First-principles data

BaGaH5 (space group P63mc) by r2SCAN => magnetic moment 0.00 μB/atom
KLiMoO4 (space group Cc) by DD-r²SCANH with spin-orbit coupling => calculated band gap 8.33 eV
BaC2 (space group R-3m) by r²SCAN+rVV10 => magnetic moment 0.00 μB/atom
chalcopyrite copper gallium sulfide by the Wannier-Mott model (on r²SCAN's masses and permittivity) => exciton Bohr radius (Wannier-Mott model) 31.0 Å, Wannier-Mott exciton binding energy 0.031 eV
tetragonal Hf₂TaSi₂ (space group P4/mbm) by PBEsol => V/N 16.8 Å3/atom
rhombohedral TlSmSe₂ (space group R3̄m), temperature: 300, carriers: holes, doping: 19 by perturbation theory (PBEsol) => optical dielectric constant (AMSET input) 8.8
monoclinic ordered Hf₀.₅Ti₀.₅S₃ (space group P2₁/m), temperature: 300 by Boltzmann equation in PET-MAD, on a structure that the potential relaxed and DFT didn't => mean lattice thermal conductivity κL at 300 K (BTE, machine learning potential) 7.72 W/m-K, phonon thermal conductivity in the direction of highest conductivity at 300 K from Boltzmann transport calculations with an ML potential 15.14 W/m-K, min. principal κL (300 K, BTE, MLIP) 0.70 W/m-K, κL anisotropy (max/min) at 300 K from the phonon BTE with an ML potential 21.51, direction-averaged LTC in the isotopically pure limit at 300 K (MLP-based phonon BTE) 7.79 W/m-K, average phonon linewidth-to-frequency ratio at 300 K from the Boltzmann transport equation with a machine-learned interatomic potential 2.2 %
rhombohedral Rb₂TlBiF₆ (space group R3) by r²SCAN+rVV10 => magnetic moment 0.00 μB/atom
trigonal SrMgBiH (space group P3m1) by PBEsol => D_calc 5.66 g/cm³
rhombohedral CoNiBeSi (space group R3̄m) by r2SCAN => formation energy -0.49 eV atom⁻¹
triclinic ordered CuAs₁.₅P₀.₅ (space group P1̄) by HSE06 => calculated smallest direct gap 1.25 eV
Br2O (space group Pna21) by r²SCAN+D4 => formation energy 0.23 eV atom⁻¹
monoclinic NaGaTeSe (space group Cc) by HSE06 => calculated band gap 2.59 eV
tetragonal sodium lutetium fluoride (space group I4₁/amd) by r2SCAN => D_calc 6.05 g/cm³, signed distance to the hull of all other phases (positive above) 18 meV/atom, cohesive energy per atom 5.42 eV atom⁻¹
trigonal Li₃AcBi₂ (space group P3̄m1) by PBEsol => direction-averaged CLTE (PBEsol, full QHA, T = 300 K) 22.5 ppm/K, magnitude ratio of negative to positive mode contributions to the CTE at 300 K (PBEsol) 0.0 %, (∂T/∂P)_S at 300 K from PBEsol 11.9 K/GPa
tetragonal Tl₄BaCl₆ (space group P4/mmm) by r²SCAN+rVV10 => D_calc 6.11 g/cm³, signed distance to the hull of all other phases (positive above) 30 meV/atom, cohesive energy per atom 3.45 eV atom⁻¹
rhombohedral GaSi₂P (space group R3m) by r²SCAN, of the electrons alone => index of refraction (n) 3.295, double refraction 0.081
YAl2 (space group P63/mmc), wavelength: 633, thickness: 10 by PBEsol => ⟨σ_abs⟩/V over the 700–1350 nm band for a small sphere in H₂O 4.7 μm² per μm³, ⟨ε2^inter⟩ (λ = 800–2500 nm) 36.2
monoclinic Ca₂TiGeO₆ (space group P2₁/c) by HSE06 => calculated smallest direct gap 4.58 eV
orthorhombic lutetium tritelluride (space group Cmcm) by r²SCAN+rVV10 => magnetic moment 0.00 μB/atom
Ac2Zr3O9 (space group P2/c) by r2SCAN => magnetic moment 0.00 μB/atom
chalcopyrite CuBS₂, carriers: electrons by PBEsol, with the gap widened to HSE06's => ε∞ (scissor-corrected to the HSE06 gap) 7.3, total (electronic + ionic) dielectric constant with the gap shifted to that of HSE06 8.5
tetragonal KLi₂TaS₄ (space group I4̄2m) by r²SCAN+rVV10 => calculated band gap 2.85 eV
CsKLiGaF6 (space group R-3m) by r2SCAN => magnetic moment 0.00 μB/atom